Calculated properties

Compound & Method & Remark & 0 K thermochemical threshold energy [eV] \\
\hline
the gas-phase ion-pair formation e⁻ + SiFBr2I → SiBr2I⁺ + F⁻ + e⁻ & ωB97M-V//ωB97X-D3(BJ) & not checked against measurements & 10.43 \\
gas-phase dissociative ionization e⁻ + Te(iPr)2 → Te(iPr) + iPr⁺ + 2 e⁻ & PBE0-D3(BJ)//ωB97X-D3(BJ) & not checked against measurements; a structure keeps a stray imaginary mode & 9.36 \\
gas-phase dissociative ionization e⁻ + SH(OMe) → SH⁺ + OCH3 + 2 e⁻ & CCSD(T)//ωB97X-D3(BJ) & not checked against measurements & 12.88 \\
the gas-phase dissociative ionization e⁻ + SiMe2(OMe) → SiMe(OMe)⁺ + CH3 + 2 e⁻ & PBE0-D3(BJ)//ωB97X-D3(BJ) & not checked against measurements & 10.10 \\
the gas-phase dissociative ionization e⁻ + Sr(allyl) → Sr⁺ + allyl + 2 e⁻ & r²SCAN-D4//ωB97X-D3(BJ) & not checked against measurements & 7.21 \\
the gas-phase dissociative ionization e⁻ + MgCp → Mg + Cp⁺ + 2 e⁻ & r²SCAN-D4//ωB97X-D3(BJ) & not checked against measurements & 10.33 \\
loss of H⁻ from IrH2F on gas-phase electron attachment to leave neutral IrHF & r²SCAN-D4//ωB97X-D3(BJ) & not checked against measurements; a ground state's spin is unsure & 2.55 \\
the gas-phase dissociative ionization e⁻ + InMe(NEt2) → In(NEt2) + CH3⁺ + 2 e⁻ & B2GP-PLYP-D3(BJ)//ωB97X-D3(BJ) & not checked against measurements & 10.41 \\